Computed values

[PW91] Mn6Cd2CN (P4/mmm): density of states within about 0.2 eV of the Fermi level = 0.737 states/eV per atom, spin polarisation near the Fermi level = -21.86 %, largest spin moment on one atom = 3.031 μB
[GGA-PBE] Ta6PtAl (Pm-3) (remark: doubtful): density of states within about 0.2 eV of the Fermi level = 1.180 states/eV per atom